DFT results

| Compound | Space group | Case | Functional | Remark | Result |
|---|---|---|---|---|---|
| AlVC₂(10-10) | P6₃mc, No. 186 | 11.4 Å thick layer | DFT-PBEsol | doubtful | work function 5.2 eV |
| InGaSbBi | R3m | (11-20) surface, 9.1 Å film | PET-OMat-S (machine-learned potential) | - | surface energy 0.3 J/m² |
| zinc-blende gallium monoarsenide | F-43m, No. 216 | substitutional Cd on the Ga site, 1 in every 16 substituted | PET-OMAD-S (machine-learned potential) | - | substitution energy 0.9 eV |
| Pb₂SO | Pmc2₁, No. 26 | - | DFT (r2SCAN) | - | hole mass (harmonic mean over directions) 0.494 m_e |
| NbN | P-3m1 | Cl substituting for N, 1 in 18 | DFT (r2SCAN) | - | density of states within about 0.4 eV of the Fermi level 0.335 states/eV per atom |
| LuNi₄As₂(001) | P4₂/mnm, No. 136 | 9.3 Å thick layer | DFT-PBEsol | - | work function 4.4 eV |
| BaH₂GeO₄ | I-42d, No. 122 | - | WC | doubtful | hole mass (harmonic mean over directions) 3.958 m_e |
| gallium monoselenide(10-10) | P6₃/mmc, No. 194 | 16.3 Å thick layer | DFT-PBE | - | density of states within about 0.2 eV of the Fermi level 0.296 states/eV per atom |